## SbTeSe [C2/m], (001) surface, ending in Te over Te
r²SCAN+rVV10 results
work function: 5.01 eV

## La4Mg7Ge6 [C2/m], (001) surface, ending in Mg over LaMg
r2SCAN results
work function: 3.10 eV